Simulation summary

With r2SCAN with HSE06 band edges, we obtain for Ar_i in α-Al2O3 (R-3c) (remark: the carriers may be the host's own; a lower state may be missing; a further charge may be stable) a highest stable charge state of 3 e.
With r2SCAN with HSE06 band edges, we obtain for Na_i in rutile GeO2 (P4_2/mnm) (remark: a lower state may be missing) a highest stable charge state of 1 e and a minimum stable charge state of 0.00 e.
Calculations on Mg_i in B-Nb2O5 with DD-RSH-CAM (remark: a lower state may be missing; a further charge may be stable; this method missed its lab check) yield a highest stable charge state of 2 e and a minimum stable charge state of 0.00 e.
With HSE06, we obtain for H_i in orthorhombic Si2CN4 (Aea2) (remark: a lower state may be missing) a highest stable charge state of 1 e and a minimum stable charge state of -1 e.
With DD-RSH-CAM, we obtain for H_O in tetragonal ZrO2 (remark: the carriers may be the host's own; a further charge may be stable; this method missed its lab check) a highest stable charge state of 3 e and a minimum stable charge state of -1 e.
Calculations on Sc_Hf in 1T-HfS2 (P-3m1) with r2SCAN+rVV10 with HSE06 band edges (remark: this method missed its lab check) yield a highest stable charge state of 0.00 e and a minimum stable charge state of -1 e.
With DD-RSH-CAM, we obtain for I_Si in FeSi-type RuSi (P2_13) (remark: a charge may not be stable; a further charge may be stable; this method missed its lab check) a highest stable charge state of 3 e.
With r2SCAN with HSE06 band edges, we obtain for interstitial Zn in YAG (Y3Al5O12) (Ia-3d) (remark: a further charge may be stable; a lower state may be missing) a highest stable charge state of 2 e and a minimum stable charge state of 0.00 e.
With DD-RSH-CAM, we obtain for Zr_Ga in monoclinic Al7GaN8 (Cm) (alloy with an ordered atomic arrangement) (remark: a lower state may be missing; a further charge may be stable; this method missed its lab check) a highest stable charge state of 1 e and a minimum stable charge state of -1 e.
Calculations on Pt on Si's site in 3C-SiC (F-43m) with r2SCAN with HSE06 band edges yield a highest stable charge state of 2 e and a minimum stable charge state of -1 e.
Calculations on Hg_Ga in wurtzite GaN with DD-RSH-CAM (remark: a charge may not be stable; this method missed its lab check) yield a highest stable charge state of 1 e and a minimum stable charge state of -1 e.
Calculations on H_Si in Si-I with HSE06 (remark: this method missed its lab check) yield a highest stable charge state of 1 e.
With HSE06, we obtain for Ba_C in diamond (C) a highest stable charge state of 2 e and a minimum stable charge state of -2 e.
Calculations on As_N in hexagonal BN with HSE06 yield a highest stable charge state of 1 e and a minimum stable charge state of -1 e.
With DD-RSH-CAM, we obtain for C_i in monoclinic As2Se3 (C2/m) (remark: a lower state may be missing; a charge may not be stable; this method missed its lab check) a highest stable charge state of 4 e.
Calculations on F_O in cubic Y2O3 with HSE06 (remark: a lower state may be missing; a further charge may be stable; this method missed its lab check) yield a highest stable charge state of 1 e.